Simulation summary

Within r2SCAN meta-GGA, SnGe2SiSe8 (P-4) is found to have an elastic stiffness c13 of 19.87 GPa, an elastic stiffness c33 of 36.35 GPa, an elastic stiffness c44 of 21.43 GPa, a Poisson's ratio (Hill) of 0.233, a longitudinal wave speed c<sub>L</sub> in a polycrystal of 2.852 km/s and a polycrystalline transverse sound velocity of 1.683 km/s.